When the yttrium indium scandium nitride YIn2ScN4 [Pm] is calculated with PBEsol, the electron effective mass m* is 0.16 m₀.
We ran r2SCAN on TaNb5As2P4 [Imm2] (-3% biaxial strain in the (001) plane, other dimensions held) and found that its mean nearest-neighbor separation is 2.502 angstrom, its shortest Nb–neighbor distance in the first coordination shell is 2.488 angstrom and its distance from Nb to its farthest first-shell neighbor is 2.571 angstrom.
We ran PBEsol on the strontium silver gold oxide Sr2AgAuO4 [C2/m] (remark: doubtful) and found that its hole effective mass (harmonic mean over directions) is 1.303 m₀.
When SrSb3 [C2/m] is calculated with HSE06 (remark: doubtful: it includes the strain energy of another functional's geometry), the E_f is -0.50 eV/atom.